Simulation summary

We ran rev-vdW-DF2//r2SCAN+rVV10 on the reaction aniline → C6H6N(CH3)* + H* (in which the surface's O-C bond parts, with what it took from the surface in brackets) on (101) surface of α-cristobalite SiO2 at a coverage of 4.9 OCH3 nm⁻² (1.63 nm² cell) (remark: not checked against measurements; a product has no bond to the surface, and might desorb) and found that its reaction energy (from the separated reactants to the adsorbed products) is -0.97 eV.

We ran r2SCAN+rVV10 on the clean NiAl(110) surface after uptake of 8.7 O atoms/nm² (0.92 nm² cell) (remark: a rebuilt layer, which a real surface needn't reach; r2SCAN+rVV10's magnetism here may be an artefact) and found that its mean Bader charge before the modification (surface Al bonded to 1 O of the added atoms) is 1.76 e, its mean Bader charge after the modification (surface Al bonded to 1 O of the added atoms) is 1.95 e, its mean length of the intact back bonds to Ni before the modification (surface Al bonded to 1 O of the added atoms) is 2.491 Å and its mean length of the intact back bonds to Ni after the modification (surface Al bonded to 1 O of the added atoms) is 2.549 Å.

When an Zn-atom interstitial in amorphous SiCN:H film material with hydrogen concentration of 39 at.% (charge 0, mean over cells' lowest sites) is calculated with r2SCAN+rVV10 on r2SCAN geometries (remark: not checked against measurements; the glass is a bond-switching model), the solution energy (against bulk Zn) is 0.67 eV and the solution energy (against a free Zn atom) is -1.01 eV.

When an O vacancy near the interface of amorphous HfO2 on amorphous In2O3 (1.3 Å into the amorphous In2O3 from interface 1, total charge +1, reaction: H in the O vacancy → the vacancy + H on a nearby anion) is calculated with HSE06 + transition-state theory with a kT/h prefactor (remark: one path at one site in one model; may include a change elsewhere in the stack; not checked against measurements), the log10 of the zero-point-corrected forward rate per second (at 125 °C) is -4.9 and the log10 of the zero-point-corrected forward rate per second (at 400 °C) is 2.6.

We ran HISS on H interstitial close to the Si(001)/Si2N2O interface (4.3 Å into the amorphous Si2N2O from interface 2, bonded to 1 N at charge +1, bonded to 2 Si at charge -1) (remark: one site in one model; shallow levels aren't counted) and found that its stable charge across the gap of Si is 1 e.

When a 6-atom Ag cluster on Ru(0001), with a full layer of H in fcc hollows (unreacted with the surface) is calculated with DFT-PBEsol (remark: the same calculation in r2SCAN+rVV10 missed its lab check), the energy of the heaped or upright form less the flat-lying form is -0.15 eV.

When Ge_Si in 4H-SiC (4H polytype, hexagonal (h) Si site, neutral) is calculated with DFT-HSE06, the distance from Ge to C (the 3 nearest C) is 1.95 Å, the stretching force constant between Ge and C (the 3 nearest C) is 11.4 eV/Å², the distance from Ge to C (the 4th nearest C) is 1.96 Å and the stretching force constant between Ge and C (the 4th nearest C) is 10.7 eV/Å².

When the gas-phase reaction [ZnH(OH)]2 → 2 ZnH(OH) is calculated with a collision-limit estimate on ωB97M(2)//PBE0-D3(BJ) (remark: not checked against measurements), the log10 of an upper bound on the high-pressure rate constant in s⁻¹ (200 °C) is 0.7, the log10 of an upper bound on the high-pressure rate constant in s⁻¹ (300 °C) is 3.6 and the log10 of an upper bound on the high-pressure rate constant in s⁻¹ (400 °C) is 5.6.

When the reaction Mo(CO)6 → Mo(CO)5* + CO* at a full inhibitor layer of aniline (bound by aniline → C6H6N* + ½ H2; 2.0 per nm²) on W(110) (clean surface) (1.48 nm² cell, gas at 10 Pa) is calculated with transition-state theory on r2SCAN+rVV10 (remark: not checked against measurements; an upper limit; with estimated vibrations), the log10 of the reaction probability per collision (250 °C) is 0.0.

When the isolated neutral S–Ta diatomic system (lowest electronic state found, head-on collision, by centre-of-mass energy) is calculated with scalar-relativistic ωB97M-V (remark: not checked against measurements), the distance of closest approach (at 1000 eV) is 0.577 Å and the distance of closest approach (at 3000 eV) is 0.4083 Å.

When an In atom (bonded to 6 O; to 7 O without the defect; 2.31 Å from the defect) at an O vacancy (charge +2; the missing O was bonded to 3 In and 1 Zn; nearest metals Zn at 2.1 Å, In at 2.2 Å, In at 2.3 Å, In at 2.3 Å and Ga at 3.4 Å) in amorphous indium gallium zinc oxide with an atomic ratio of In:Ga:Zn = 10:1:1 is calculated with LAK on r2SCAN geometries (remark: such values missed their lab check, which had only other elements; a learned potential made the glass), the quadrupole coupling C_Q of ¹¹⁵In is 110 MHz.

When the reaction Ru(chd)(CO)3 → Ru(chd)(CO)2* + CO (Ru(chd)(CO)3 = tricarbonyl(1,3-cyclohexadiene)ruthenium) on hydroxylated m-ZrO2(-111) slab carrying 4.5 bridging OH per nm² (1.33 nm² cell, gas at 10 Pa) is calculated with transition-state theory on optB88-vdW//r2SCAN+rVV10 (remark: r2SCAN+rVV10 missed its lab check on sticking probabilities), the Arrhenius activation energy of the reaction from the adsorbed state (250 °C) is 1.24 eV, the log10 of the rate constant of the reaction from the adsorbed state in s⁻¹ (250 °C) is 0.8, the log10 of the reverse rate constant in s⁻¹ (250 °C) is 8.0 and the log10 of the reaction probability per collision (250 °C) is -10.0.

We ran ωB97X-D3(BJ) on gaseous Ta(OH)⁺ (quartet, cation of: hydroxotantalum) (remark: a ground state's spin is unsure) and found that its Hirshfeld charge on the Ta atom is 0.96 e, its Hirshfeld charge on the hydroxo ligand is 0.04 e, its Hirshfeld spin population on the Ta atom is 3.00 and its Hirshfeld spin population on the hydroxo ligand is 0.00.

When an O vacancy near the interface of HfO2/SiO2 on Si(001) (2.2 Å into the amorphous SiO2 from interface 1, the upper (001) face of Si against SiO2, at a site bonded to 2 Si) is calculated with DFT-HSE06 (remark: one site in one model; one charge is only metastable; not converged with the cell's size; this method missed its lab check; includes rebonding), the mass-weighted displacement ΔQ between the charge states (+2/0) is 10.6 amu^½ Å.

When dissociative electron capture by gaseous Pt(CO)3(NH3) to form the Pt(CO)3⁻ anion and neutral NH3 is calculated with B2GP-PLYP-D3(BJ)//ωB97X-D3(BJ) (remark: not checked against measurements), the thermochemical threshold energy at 0 K is -1.05 eV.

When dissociative electron attachment to gas-phase O3 yielding O2⁻ + O (parent molecule: ozone) is calculated with r2SCAN-D4//ωB97X-D3(BJ) (remark: not checked against measurements), the thermochemical threshold energy at 0 K is 0.67 eV.